DFT results

FeRhAl2 (P4/mmm)
functional: DFT-HSE06
E_f: -0.6 eV/atom